amorphous InGaZnO4 (cooled at 270 K/ps), Ga atom (bonded to 4 O; 2.81 Å from the defect) at interstitial H (charge -1; as a hydroxyl; nearest metals In at 2.6 Å, In at 2.7 Å, Ga at 2.8 Å, In at 2.8 Å and In at 3.0 Å) by LAK on r2SCAN geometries (remark: such values missed their lab check; a learned potential made the glass; metals trap two of the electrons, and in HSE06 such forms are almost never as stable as charge +1; includes a lasting rearrangement of the glass) -> gallium-71 quadrupolar coupling C_Q 17.6 MHz